Computed values

DFT (PBEsol) run on PbNb2O6 [R3], -1% biaxial strain in the (0001) plane (remark: doubtful) finished: conduction-band effective mass = 4.65 m₀
DFT (PBEsol) run on Rb2AgInCl6 double perovskite, -1.5% biaxial strain in the (001) plane finished: conduction-band effective mass = 0.26 m₀
WC run on NaBr2F [P4/mmm] finished: conduction-band effective mass = 0.33 m₀
vdW-DF2 run on K2ZnF2Cl2 [I4/mmm] finished: conduction-band effective mass = 0.48 m₀
DFT (PBE) run on SnGeSi2O8 [Pm] finished: conduction-band effective mass = 0.30 m₀
DFT (PBE) run on β-Ge3N4 [P63/m] finished: conduction-band effective mass = 0.25 m₀
r2SCAN meta-GGA run on Ga2AlSbAs2 [Cm], +2% biaxial strain in the (001) plane, other dimensions held finished: conduction-band effective mass = 0.05 m₀
r2SCAN meta-GGA run on TiGe3O8 [C2/m], +2% biaxial strain in the (010) plane finished: conduction-band effective mass = 1.28 m₀
DFT-LDA run on Sc2InGaN4 [Pmm2], +1% biaxial strain in the (001) plane, other dimensions held finished: conduction-band effective mass = 0.36 m₀
DFT (PBE) run on Mg2HfTiO6 [Fm-3m] finished: conduction-band effective mass = 0.27 m₀
GLLB-SC run on ilmenite ZnSnO3, +1% biaxial strain in the (0001) plane finished: conduction-band effective mass = 0.24 m₀
DFT (PBEsol) run on Sn2Sb2O7 [P21/c] finished: conduction-band effective mass = 1.44 m₀